Calculated properties

Compound, Space group, Theory, Shortest Ti–O distance [Å], Shortest Ra–O distance [Å]
TiRaO3, "Pm-3m, no. 221", r2SCAN, 2.03, 2.86